Simulation summary

An O atom (bonded to 1 In and 2 Zn; 3.52 Å from the defect) at interstitial H (charge -1; as a hydroxyl; nearest metals Zn at 2.4 Å, Zn at 2.5 Å, Zn at 2.7 Å, In at 3.2 Å and Ga at 3.3 Å) in amorphous InGaZnO4 with a low mass density of 5.53 g cm⁻³ was studied in LAK on r2SCAN geometries (remark: such values missed their lab check; a learned potential made the glass; it may ionize in a larger cell; metals trap two of the electrons, and in HSE06 such forms are almost never as stable as charge +1; includes a lasting rearrangement of the glass), where its nuclear quadrupole coupling constant C_Q of ¹⁷O equals 5.17 MHz.